orthorhombic CdAl₂O₄ in Imma / DFT-LDA / calculated band gap E_g: 2.03 eV
orthorhombic LiCuZnHfS₄ in P222, -1% uniaxial strain along [010] / r2SCAN0 / calculated band gap E_g: 3.42 eV